Task: estimate the RPBE ΔSCF on r²SCAN+rVV10 geometries result for a surface Mo atom (bonded to 2 O and 10 Mo, and to C of the adsorbate; 1.1 Å below the adsorbate-free surface's top heavy atom) beside the adsorbed product of the step InMe3 → InMe2* + Me* on Mo(110)-(2×1)-O (θ = 1/2, 3-fold hollow sites) (surface coverage 0.89 nm⁻²) (remark: its lab check passed, but had no case like this; the product may have lower forms).
Answer: EB(Mo 3d5/2) (EF = 0, calibrated to one experimental line) 228.31 eV and molybdenum 3d5/2 core-electron binding energy shift (ΔCEBE) from the same level in the substrate 0.41 eV